DFT results

When Mg2SnGeO6 (Cm) (-1% biaxial strain in the (100) plane) is calculated with PBEsol, the volume is 11.7 Å³ per atom.

We ran Tersoff (force field) on GeSi<sub>5</sub> (I-4m2) (ε<sub>biax</sub> = -1.5% in the (110) plane) and found that its lowest optical phonon at the zone centre (negative if imaginary) is 165.1 cm⁻¹.

We ran PBE on Cs2FeCdC6N6 (Fm-3m) (+1.2% biaxial strain in the (001) plane) and found that its density is 3.054 g/cm³, its mean distance to the nearest neighbour is 1.628 Å, its shortest distance from Cs to its first shell of neighbours is 3.844 Å, its longest distance from Cs to its first shell of neighbours is 3.951 Å and its strain normal to the (001) plane is -0.869 %.

When PdRuFe<sub>2</sub> (Pmmm) is calculated with LDA, the theoretical band gap is 0.00 eV.